crystal & space group & system & theory & result \\
\hline
SnRh$_4$Hf$_2$Mg & R$\bar{3}$m & - & r2SCAN & mean atomic volume 16.4 A^3/atom \\
MnAgK$_3$Cl$_6$ & R$\bar{3}$c & - & r²SCAN+U+rVV10 shifted to the HSE06 gap & long-wavelength refractive index 1.70; electronic contribution to the dielectric constant 2.90; refractive index at 589 nm 1.73; Δn (long-wavelength limit) 0.028; Δn(589 nm) 0.030; ν$_d$ 44 \\
Sc2ZnAl9 & P4/mmm & - & r2SCAN & E$_{form}$ -0.27 eV per atom \\
PdSrBa$_3$ & Pm$\bar{3}$m & - & r2SCAN & σ$_{abs}$/V for a small spherical nanoparticle in water at λ = 400–700 nm 42 μm²/μm³; σ$_{abs}$/V for a small spherical nanoparticle in water at λ = 700–1350 nm 9.1 μm²/μm³ \\
C$_{15}$H$_{17}$N$_3$O$_3$ & P$\bar{1}$ & - & r²SCAN+rVV10 & occupation n_2p per C atom 2.7; occupied C 2p band centre relative to the VBM -4.91 eV; occupation n_1s per H atom 0.7; occupied H 1s band centre relative to the VBM -5.24 eV; occupation n_2p per O atom 4.3; occupied O 2p band centre relative to the VBM -3.97 eV \\
MnAu3Al2 & Cmmm & - & r2SCAN & resistivity–mean free path product along the worst axis 23.7 ×10⁻¹⁶ Ω m² \\
Pd$_3$IrY$_4$ & Pmm2 & 193Ir Mössbauer resonance & r2SCAN & Ir IS vs. Ir metal 2.11 mm/s \\
Al$_{11}$RhLa & C2/m & - & r2SCAN & imaginary part of the interband dielectric function at 0.5 eV 141; imaginary part of the interband dielectric function at 0.75 eV 99; imaginary part of the interband dielectric function at 1 eV 70; imaginary part of the interband dielectric function at 1.25 eV 58; imaginary part of the interband dielectric function at 1.5 eV 45; imaginary part of the interband dielectric function at 2 eV 28 \\
Pd$_2$CoSe$_6$ & C2/m & - & r²SCAN+rVV10 & average partial charge on cobalt by Bader partitioning 0.56 e; average partial charge on palladium by Bader partitioning 0.29 e; average partial charge on selenium by Bader partitioning -0.19 e \\
Hf$_7$CaO$_{15}$ & P1 & - & r2SCAN & electron effective mass along a direction 8° from [1$\bar{1}$0] 6.3 m₀; electron effective mass along a direction 10° from [11$\bar{1}$] 17 m₀; electron effective mass along a direction 13° from [111] 23 m₀ \\
Ta2WZn & P4/mmm & - & r2SCAN & unscreened intraband plasma energy 3.26 eV; lowest plasmon energy 21.71 eV; fraction of incident sunlight absorbed by an opaque specimen 43 %; T$_{vis}$ of a 10 nm film 18 %; bandwidth of hyperbolic dispersion 0.00 eV; mean imaginary dielectric constant ε₂ due to interband transitions at wavelengths of 800 to 2500 nm 35 \\
RhTlCl$_6$ & C2 & - & r²SCAN+rVV10 & occupation n_6s per Tl atom 1.1; occupied Tl 6s band centre relative to the VBM -6.08 eV; occupation n_6p per Tl atom 1.3; occupation n_4d per Rh atom 7.6; occupied Rh 4d band centre relative to the VBM -2.26 eV; occupation n_3p per Cl atom 5.3 \\